V-Mn-Zn compound VMn₂Zn (P4/mmm, #123)
functional: r2SCAN meta-GGA
magnetisation: 0.79 T
spin polarisation at Fermi level: -28 %

rhodium titanium sulfide (RhTi₄S₈) (C2/m, #12)
functional: r2SCAN meta-GGA
magnetisation: 0.025 T
spin polarisation at Fermi level: -19 %

lithium calcium yttrium fluoride (Li₂CaYF₈) (I4̄, #82)
functional: r2SCAN meta-GGA
magnetisation: 0.080 T
spin polarisation at Fermi level: -100 %

Ni-Pd-Pt compound Ni₂PdPt (Cmmm, #65)
functional: r2SCAN meta-GGA
magnetisation: 0.55 T
spin polarisation at Fermi level: -61 %

Co3Al2B2 (Cmmm)
functional: r2SCAN meta-GGA
magnetisation: 0.39 T
spin polarisation at Fermi level: -5 %

Pu-Fe-Al compound PuFeAl (C2/m, #12)
functional: r2SCAN meta-GGA
magnetisation: 0.73 T
spin polarisation at Fermi level: 57 %

lithium nickel rhodium oxide (Li₂NiRhO₄) (P2/m, #10)
functional: r²SCAN+U
magnetisation: 0.16 T
spin polarisation at Fermi level: 100 %

tantalum niobium sulfide (TaNbS₄) (P6̄m2, #187)
functional: r²SCAN+rVV10
magnetisation: 0.15 T
spin polarisation at Fermi level: -52 %

V(SO₄)₂Cl (C2/m, #12)
functional: r²SCAN+rVV10
magnetisation: 0.14 T

potassium thallium manganese fluoride (KTlMnF₆) (P3̄1c, #163)
functional: r²SCAN+U
magnetisation: 0.37 T

KBiVCl6 (P-31c)
functional: r²SCAN+U+rVV10
magnetisation: 0.13 T

potassium magnesium manganese fluoride (K₃Mg₂MnF₉) (P3̄m1, #164)
functional: r²SCAN+U
magnetisation: 0.29 T

titanium zinc carbide (Ti₃Zn₃C) (Fd3̄m, #227)
functional: r2SCAN meta-GGA
magnetisation: 0.12 T
spin polarisation at Fermi level: 23 %

YHf2Co3 (P4/mmm)
functional: r2SCAN meta-GGA
magnetisation: 0.26 T
spin polarisation at Fermi level: 45 %

Sc-Mg-Co compound Sc₂MgCo (P4/mmm, #123)
functional: r2SCAN meta-GGA
magnetisation: 0.15 T
spin polarisation at Fermi level: 89 %

cesium cobalt ruthenium fluoride (CsCoRuF₆) (P1̄, #2)
functional: r²SCAN+U
magnetisation: 0.16 T